Q: What does HSE06 give for the H_i–N_P complex in InP (charge 0, spin 1/2, about C3v symmetry, nucleus: P with 4 In at 2.55 Å, 2.55 Å from the atom with the most spin, mean of 3 alike) (remark: the isotropic part lacks core polarization)?
A: The ³¹P Fermi contact hyperfine constant is 114 MHz and the b(³¹P) (A∥ = a + 2b) is 17.5 MHz.

Q: What does PBEsol on HSE06 geometries give for the Zn_Ga–Zn_Ga complex in GaP (charge -1, spin 1/2, about C2v symmetry, nucleus: P with 3 Ga at 2.34 to 2.36 Å and 1 Zn at 2.39 Å, 3.82 Å from the atom with the most spin, mean of 2 alike) (remark: probably depends on the cell's size; the isotropic part lacks core polarization; in a test radical the isotropic part was over 25% off the all-electron value)?
A: The ³¹P Fermi contact hyperfine constant is 39.9 MHz and the b(³¹P) (A∥ = a + 2b) is 26.6 MHz.

Task: estimate the r2SCAN on HSE06 geometries result for the P_Ge–Hf_Ge complex in alpha-quartz GeO2 (charge 0, spin 1/2, about C1 symmetry, nucleus: P with 4 O at 1.53 to 1.56 Å, part of the defect, 3.55 Å from the atom with the most spin) (remark: this charge is never the stable one; the isotropic part lacks core polarization).
Answer: ³¹P Fermi contact hyperfine constant -4.84 MHz and b(³¹P) (A∥ = a + 2b) 1.54 MHz

Task: estimate the PBEsol on HSE06 geometries result for the P_Si–P_Si complex in Si2N2O (Cmc21, no. 36) (charge +1, spin 1/2, about C1 symmetry, nucleus: P with 1 O at 1.50 Å and 3 N at 1.66 Å, part of the defect, 3.44 Å from the atom with the most spin) (remark: this charge is never the stable one; the isotropic part lacks core polarization; in a test radical the isotropic part was over 25% off the all-electron value).
Answer: ³¹P Fermi contact hyperfine constant 60.5 MHz and b(³¹P) (A∥ = a + 2b) 10.1 MHz